First-principles data

Sr23CePoTe7O48 (P-1) by Slack's formula on r2SCAN's elastic constants => lattice thermal conductivity at room temperature from the Slack model 1.6 W/mK
Ba3HfSnSe4S3 (P6_3) by Slack's formula on r2SCAN+rVV10's elastic constants => lattice thermal conductivity at room temperature from the Slack model 0.9 W/mK
LiCaLaWO6 (Pc) by Slack's formula on r2SCAN's elastic constants => lattice thermal conductivity at room temperature from the Slack model 4.0 W/mK
AsF5 (P6_3/mmc) by Slack's formula on rev-vdW-DF2's elastic constants => lattice thermal conductivity at room temperature from the Slack model 0.2 W/mK